First-principles data

We ran DFT-r2SCAN on the silver nickel oxide AgNiO3 (No. 65) and found that its ħω_p (minimum over directions) is 1.76 eV, its largest principal value of the plasma frequency tensor is 2.12 eV, its plasma frequency along the a axis is 1.76 eV, its Drude plasma frequency for E ∥ b is 1.81 eV, its ωp,c is 2.12 eV and its rms Fermi velocity is 2.51 10⁵ m/s.